DFT results

RuRhGaSi (F-43m) | r2SCAN | colour CIELAB (L*): 73 | colour CIELAB (a*): 2 | colour CIELAB (b*): -4 | colour CIELAB (C*): 4
Ca2Au3Zn4Sn (P-4m2) | r2SCAN | colour CIELAB (L*): 87 | colour CIELAB (a*): -5 | colour CIELAB (b*): 4 | colour CIELAB (C*): 6
Zr4SiC2S (P-6m2) | r2SCAN | colour CIELAB (L*): 75 | colour CIELAB (a*): 3 | colour CIELAB (b*): 5 | colour CIELAB (C*): 6
ThCd2Sn (P4/mmm) | r2SCAN | colour CIELAB (L*): 82 | colour CIELAB (a*): 2 | colour CIELAB (b*): 4 | colour CIELAB (C*): 5
Nb5CuSn3 (P63/mcm) | r2SCAN | colour CIELAB (L*): 76 | colour CIELAB (a*): 1 | colour CIELAB (b*): 5 | colour CIELAB (C*): 5
Ca2Pd3AuSb4 (P-4m2) | r2SCAN | colour CIELAB (L*): 68 | colour CIELAB (a*): 8 | colour CIELAB (b*): -2 | colour CIELAB (C*): 9
NdPdP (P63/mmc) | r2SCAN | colour CIELAB (L*): 73 | colour CIELAB (a*): -1 | colour CIELAB (b*): 13 | colour CIELAB (C*): 13
Cs2CdF5 (P4/mmm) | r2SCAN | colour CIELAB (L*): 47 | colour CIELAB (a*): 8 | colour CIELAB (b*): -47 | colour CIELAB (C*): 48
Sr2GaBiSb (Pmmn) | r2SCAN+rVV10 | colour CIELAB (L*): 69 | colour CIELAB (a*): 2 | colour CIELAB (b*): 4 | colour CIELAB (C*): 5
SrNiPtGa2 (P4/nmm) | r2SCAN | colour CIELAB (L*): 83 | colour CIELAB (a*): 2 | colour CIELAB (b*): 4 | colour CIELAB (C*): 4
Pd5BiSb (P4/mmm) | r2SCAN | colour CIELAB (L*): 80 | colour CIELAB (a*): 2 | colour CIELAB (b*): 7 | colour CIELAB (C*): 7
YMg11Au (C2/m) | r2SCAN | colour CIELAB (L*): 89 | colour CIELAB (a*): 0.00 | colour CIELAB (b*): -2 | colour CIELAB (C*): 2
UHg2 (P6/mmm) | r2SCAN | colour CIELAB (L*): 82 | colour CIELAB (a*): 0.00 | colour CIELAB (b*): 1 | colour CIELAB (C*): 1
AuSnTe3 (P-1) | r2SCAN+rVV10 | colour CIELAB (L*): 74 | colour CIELAB (a*): 0.00 | colour CIELAB (b*): -5 | colour CIELAB (C*): 5
Ba5SnCl5 (C2/m) | r2SCAN+rVV10 | colour CIELAB (L*): 49 | colour CIELAB (a*): 0.00 | colour CIELAB (b*): 7 | colour CIELAB (C*): 7
Y6SiAs2Te3 (C2/m) | r2SCAN+rVV10 | colour CIELAB (L*): 62 | colour CIELAB (a*): 1 | colour CIELAB (b*): -1 | colour CIELAB (C*): 2
Ba4Ni3C5 (C2/m) | r2SCAN | colour CIELAB (L*): 65 | colour CIELAB (a*): 0.00 | colour CIELAB (b*): 3 | colour CIELAB (C*): 3
Ca2Rh3As (R-3m) | r2SCAN | colour CIELAB (L*): 81 | colour CIELAB (a*): 4 | colour CIELAB (b*): 4 | colour CIELAB (C*): 6
MoRh2Pt2 (C2/m) | r2SCAN | colour CIELAB (L*): 89 | colour CIELAB (a*): -1 | colour CIELAB (b*): 2 | colour CIELAB (C*): 2
YbVO3 (P-1) | r2SCAN+U | colour CIELAB (L*): 41 | colour CIELAB (a*): 0.00 | colour CIELAB (b*): -9 | colour CIELAB (C*): 9
Ca4HgSn2 (R-3m) | r2SCAN | colour CIELAB (L*): 80 | colour CIELAB (a*): 2 | colour CIELAB (b*): -1 | colour CIELAB (C*): 2
La2Zn17 (R-3m) | r2SCAN | colour CIELAB (L*): 86 | colour CIELAB (a*): -2 | colour CIELAB (b*): -2 | colour CIELAB (C*): 3
Na3Pt4Ge4 (I-43m) | r2SCAN | colour CIELAB (L*): 72 | colour CIELAB (a*): -2 | colour CIELAB (b*): -3 | colour CIELAB (C*): 3
Ba3Au2Ga2 (Immm) | r2SCAN | colour CIELAB (L*): 78 | colour CIELAB (a*): 1 | colour CIELAB (b*): 7 | colour CIELAB (C*): 7
Y8Sb3Te4S (R-3m) | r2SCAN+rVV10 | colour CIELAB (L*): 60 | colour CIELAB (a*): -3 | colour CIELAB (b*): -3 | colour CIELAB (C*): 4
Nb12RhSn3 (Pmmm) | r2SCAN | colour CIELAB (L*): 83 | colour CIELAB (a*): 0.00 | colour CIELAB (b*): 5 | colour CIELAB (C*): 5
Pd5Cu2Ag (I4/mmm) | r2SCAN | colour CIELAB (L*): 84 | colour CIELAB (a*): 1 | colour CIELAB (b*): 3 | colour CIELAB (C*): 3
Y6Pt2Al (Immm) | r2SCAN | colour CIELAB (L*): 77 | colour CIELAB (a*): 0.00 | colour CIELAB (b*): 4 | colour CIELAB (C*): 4
CaCuGe2 (Cmcm) | r2SCAN | colour CIELAB (L*): 73 | colour CIELAB (a*): 4 | colour CIELAB (b*): -1 | colour CIELAB (C*): 4
Ba2Pt6BAs (R-3m) | r2SCAN | colour CIELAB (L*): 79 | colour CIELAB (a*): -2 | colour CIELAB (b*): 6 | colour CIELAB (C*): 6
Zr2V4Si3C3 (C2/c) | r2SCAN | colour CIELAB (L*): 75 | colour CIELAB (a*): 2 | colour CIELAB (b*): 3 | colour CIELAB (C*): 3
Sr2PdPt4Ga3 (P-4m2) | r2SCAN | colour CIELAB (L*): 78 | colour CIELAB (a*): 4 | colour CIELAB (b*): 3 | colour CIELAB (C*): 5